P42/nmc-phase HfO2 whose cation sites are 6.25% La and whose O sites are 1.56% vacant, the vacancies compensating the dopant, polar-phase (001) in-plane lattice, ε∥ = 0%, this phase in its lowest-energy epitaxial orientation, single quasirandom Hf30La2O63 supercell by r²SCAN+rVV10 (remark: not checked against measurements; the tetragonal cell is distorted, and is tetragonal only on average) => average high-frequency dielectric constant ε∞ 4.71